Calculations on a two-dimensional crystal of CdCl2-type CoCl2 (2-layer-thick film) with WC yield an ionization potential of 6.19 eV. Calculations on SrBa2Si6 (010) [C2/m, monoclinic] (slab thickness = 4.0 Å) with PBEsol yield a surface energy of 0.77 J/m². Calculations on Zn5Mg2O7 [R3m, rhombohedral] with r²SCAN yield a lattice constant a of 3.223 Å and a lattice constant c of 55.15 Å. Calculations on SnPb2S3 (010) [P21/m, monoclinic] (slab thickness = 4.2 Å) with PBE yield a surface energy of 0.15 J/m². With r²SCAN, we obtain for Al2In4B2SbAs7 [Amm2, orthorhombic] a hole mass (harmonic mean over directions) of 0.123 m_e and an energy of mixing from In2AlBSb4 and In2AlBAs4 in the Pmm2 structure of -8.646 meV/atom. Calculations on Sn2Cd2Ni3 (110) [C2/m, monoclinic] (slab thickness = 11.6 Å) with LDA (remark: doubtful: it includes the strain energy of another functional's geometry) yield a surface energy of 1.59 J/m². Calculations on delta-Ni3Ta (100) (slab thickness = 6.4 Å) with LDA yield a density of states within about 0.2 eV of the Fermi level of 0.460 states/eV per atom. Calculations on Y4PS3 [Pm-3m, cubic] with SevenNet-0 (machine-learned potential) yield a volume of 21.6 Å³ per atom. Calculations on Mg substituting for Al in Al3V2As3 [R32] (16.7% Mg) with PBEsol yield a density of states within about 0.4 eV of the Fermi level of 0.614 states/eV per atom, a spin polarisation near the Fermi level of -4.02 %, a net spin moment of the cell of 5.098 μB and a largest spin moment on one atom of 1.271 μB. Calculations on zinc-blende CdSe (110) (slab thickness = 17.2 Å) with PBEsol yield an electron affinity of 4.69 eV. Experiment gives CdSe (hexagonal, P63mc) an electron affinity of 4.95 eV. Calculations on Cu3Se2 (100) [P-421m, tetragonal] (slab thickness = 9.4 Å) with PBEsol yield a work function of 5.52 eV. Calculations on bcc Mo (001) (slab thickness = 9.4 Å) with PET-OMat-S (machine-learned potential) yield a surface energy of 3.14 J/m². When Mo (bcc, Im-3m) is measured, the mean surface energy is 2.2 J/m².